DFT results

- SiO$_2$(101) (α-cristobalite, 4.9 single silanols/nm²), band of the Si-O stretch of OH bonded to Mo and Si (mixed with the motion of the slab's own bonds; one mode per cell) at the reacting site after the step Mo(CO)6 → Mo(CO)5* + CO, lateral cell size 1.6 nm²: PBEsol (remark: such values missed their lab check in r2SCAN+rVV10; the product may have lower forms) ω$_{harm}$ 867 cm⁻¹
- Si(110) slab with H atoms on the remaining surface sites, loss peak (mostly the symmetric Si-H stretch of SiH3 bonded to Si) in the infrared difference spectrum (after less before, reacting groups only, field normal to the surface, 20 cm-1 line width) of the step SiH3* → SiH* + H2(g) (at two bonded surface atoms (Si-SiH3 and Si-H)), lateral cell size 1.3 nm²: r²SCAN+rVV10 (remark: the product may have lower forms) ω$_{harm}$ 2190 cm⁻¹